silicon nitride wet-etch step in which water, aided by NH3, cleaves the Si-N bond of the model cluster Si(NH2)(OH)2-N(SiH3)2 in aqueous solution, with 3 extra explicit water molecules and 1 M etchant, via an associative route
functional: ωB97M-V/SMD//B3LYP-D4
remark: this method missed its lab check; in ωB97M-V/SMD it lies below a neighboring minimum, so is no barrier from that side
G_rel of the 3rd TS (H transfer, T = 25 °C, zero at separated reactants): 59.7 kJ/mol
TS4 free energy referenced to the infinitely separated reactants (Si–N bond rupture and H transfer, 25 °C): 60.1 kJ/mol

the aqueous cleavage of the Si-N bond of SiF3-N(CH3)SiH3 (a cluster model of SiCN) by water, 3 further explicit waters, in pure water, associative path
functional: DLPNO-CCSD(T)/CBS//B3LYP-D4 plus ωB97M-V/SMD solvation
remark: this method missed its lab check; no saddle was found, so a constrained structure stands in for it
G(TS3, Si-N breaking) − ΣG(isolated reactants) at 25 °C: -7.8 kJ/mol

Si-N bond-breaking reaction in wet etching of silicon nitride (modeled as a Si(NHSiH3)2(NH2)-NHSiH3 cluster) by aqueous OH⁻ with N(CH3)4⁺, associative mechanism, 3 additional explicit waters, preformed etchant complex at 1 mol/L
functional: ωB97M-V/C-PCM//B3LYP-D4
remark: this method missed its lab check; in ωB97M-V/SMD it lies below a neighboring minimum, so is no barrier from that side
G(TS3, Si-N breaking) − ΣG(isolated reactants) at 25 °C: 42.1 kJ/mol

Si-N bond-breaking reaction in wet etching of silicon nitride by aqueous F⁻ (cluster model Si(NH2)2(OH)-NHSiH3), 1 explicit waters beyond the reactants, c(etchant) = 1 mol/L, associative
functional: ωB97M-V/C-PCM//B3LYP-D4
remark: this method missed its lab check; in ωB97M-V/SMD it lies below a neighboring minimum, so is no barrier from that side; with so few waters the separated reactants lie too high, so the etchant seems too reactive
free energy of the third transition state (Si-N bond breaking with hydrogen transfer) with respect to the isolated reactants at 25 °C: 54.5 kJ/mol

silicon nitride wet-etch step in which water, aided by H3PO4, cleaves the Si-N bond of the model cluster Si(NH2)(OH)2-NH2 in aqueous solution, with 3 extra explicit water molecules and 1 M etchant, via an associative route
functional: PBE0-D3(BJ)/SMD//B3LYP-D4
remark: this method missed its lab check
G(TS3, Si-N breaking) − ΣG(isolated reactants) at 25 °C: -36.4 kJ/mol

Al–P bond cleavage in Al(OH)2(H2O)-PH2 (a cluster model of AlP) by HF in aqueous solution, 3 extra explicit H2O, [etchant] = 1 M, incoming ligand coordinates to the metal first
functional: ωB97M-V/C-PCM//B3LYP-D4
remark: this method missed its lab check; no saddle was found, so a constrained structure stands in for it; includes the metal's uptake of water; the metal may hold too few waters
G(TS3, Al-P breaking) − ΣG(isolated reactants) at 25 °C: -106.2 kJ/mol